When one C atom adsorbed on bare NiSi(010) (Pnma, b < a and b < c) is calculated with RPBE (remark: not checked against measurements; the thin slab distorts; the surface is metastable, as it has a lower form), the E_ads (vs. isolated atom, negative = bound) is -6.244 eV.
When Sb on P's site at the In core of the 90° Shockley partial in InP (space group F-43m) (Burgers vector 1/6⟨112⟩, line along ⟨110⟩, glide plane (111), core structure: glide set, with the double-period reconstruction, one defect per 16.7 Å of line) is calculated with r²SCAN, the nearest-neighbour distance of Sb in the bulk, charge state 0 is 2.75 Å, the Löwdin charge of Sb in the bulk, charge state 0 is -0.02 e and the relaxation volume in the bulk, charge state 0 is 16.2 Å^3.